Simulation summary

DFT (r2SCAN) gives ScLuAl2O6 (P-3m1) (remark: without LO-TO splitting) a top zone-centre optical mode of 824 cm-1.
DFT-PBE gives Al<sub>2</sub>InN<sub>3</sub> (P-3m1) ((0001)-plane biaxial strain: +2%, cell clamped out of plane) an elastic strain energy of 12.96 meV per atom and a ⟨σ<sub>∥</sub>⟩ (tension positive) of 10.21 GPa.
r2SCAN+SOC predicts that Mo2C (Pbcn) (at 7.5 GPa) has a theoretical band gap E<sub>g</sub> of 0.00 eV. Experimentally, Mo2C (alpha-Mo2C, orthorhombic, Pbcn) at ambient pressure has a band gap of 0 eV (a metal, no gap).
DFT-PBEsol gives KAg<sub>2</sub>I<sub>3</sub> (Cmcm) a formation energy per atom of -0.77 eV/atom.
rev-vdW-DF2 gives Sn<sub>2</sub>BiSb<sub>3</sub>Te<sub>8</sub> (Cm) (-1.5% (100) biaxial strain) a longest Te bond length in the first coordination shell of 3.240 Å and a strain along the (100) plane normal of 1.720 %.
DFT-PBE predicts that ordered In<sub>0.5</sub>Ga<sub>0.5</sub>As<sub>0.75</sub>P<sub>0.25</sub> (P3m1) (+2% (10-10) biaxial strain) has a cell volume per atom of 26.9 Å^3/atom.
PET-OMat-S (machine-learned potential) gives ordered Cd<sub>2</sub>Bi<sub>3</sub>I<sub>0.5</sub>Cl<sub>0.5</sub> (C2) a lowest optical-branch frequency at the BZ center (negative for an imaginary mode) of 11.34 cm-1.
MACE-MPA-0+D3(BJ) (machine-learned potential) gives ordered LiTa<sub>0.5</sub>Nb<sub>0.5</sub>O<sub>3</sub> (R3) (ordered R3 structure with 12% unlike-atom pairs) an E<sub>rel</sub> (reference: R3 ordering, 25% unlike pairs) of 132.3 meV per atom.
DFT-PBE predicts that GaNbTe<sub>2</sub> (P-3m1) has a mean density of states in a window of roughly ±0.2 eV centred on E<sub>F</sub> of 0.358 states/eV per atom and an average Fermi velocity of 3.622 10⁵ m/s.
PBE+U gives Cs<sub>2</sub>Ni<sub>4</sub>O<sub>7</sub> (P-31m) a lattice constant a of 5.421 Å and a length of lattice vector c of 6.967 Å.
DFT-PBEsol gives Fe<sub>3</sub>Co<sub>2</sub> (I4/mmm) (+1.5% (001) biaxial strain) a strain along the (001) plane normal of -1.616 %.
PBE+D3(BJ) predicts that 2H-tin(IV) sulfide (+0.8% (0001) biaxial strain) has a strain along the (0001) plane normal of -0.717 %.
PET-OMAD-S (machine-learned potential) gives GeSSe (C2) a lowest optical-branch frequency at the BZ center (negative for an imaginary mode) of 76.09 cm-1.
PW91 gives In2Ag3Sn2 (C2/m) a theoretical band gap E<sub>g</sub> of 0.00 eV.
DFT-PBEsol gives CdNaO2 (P4/mmm) a bulk elastic modulus of 102 GPa.
DFT (r2SCAN) gives a two-dimensional structure of BiInSe<sub>3</sub> (remark: without LO-TO splitting) a top zone-centre optical mode of 198 cm-1.
DFT-PBE predicts that Sc<sub>5</sub>N<sub>4</sub>P (I4/m) has a mean density of states in a window of roughly ±0.2 eV centred on E<sub>F</sub> of 0.064 states/eV per atom.
hybrid DFT (HSE06) gives cristobalite-like germanium diselenide (I-42d) (-0.8% axial strain in the [100] direction) a theoretical band gap E<sub>g</sub> of 2.14 eV. Experiment gives unstrained GeSe2 (amorphous) an optical gap of 2.25 eV.
DFT-PBEsol gives magnesium silicon nitride (R-3m) a lowest optical-branch frequency at the BZ center (negative for an imaginary mode) of 281.1 cm-1, a mean electronic dielectric constant ε<sub>∞</sub> of 5.201 and an orientationally averaged refractive index in the long-wavelength limit of 2.280.
DFT-PBEsol gives ordered TiTa<sub>0.5</sub>Nb<sub>0.5</sub>Si<sub>4</sub> (Cm) a cell volume per atom of 14.3 Å^3/atom.
MACE-MPA-0 (machine-learned potential) predicts that CsMn<sub>2</sub>P<sub>2</sub> (I4/mmm) (-0.8% (001) biaxial strain) has an elastic strain energy of 1.017 meV per atom and a ⟨σ<sub>∥</sub>⟩ (tension positive) of -0.956 GPa.
DFT-PBEsol gives ordered Sc<sub>0.6</sub>Al<sub>0.4</sub>N (C2/m) a theoretical minimum direct energy gap of 1.350 eV.
MACE-MPA-0+D3(BJ) (machine-learned potential) gives ordered Mg<sub>0.25</sub>Cd<sub>0.25</sub>Zn<sub>0.5</sub>O (Amm2) (+2.4% (001) biaxial strain) an elastic strain energy of 7.476 meV per atom and a ⟨σ<sub>∥</sub>⟩ (tension positive) of 3.628 GPa.
DFT (r2SCAN) gives TiNbRu<sub>2</sub> (P4/mmm) (remark: without LO-TO splitting) a top zone-centre optical mode of 304 cm-1.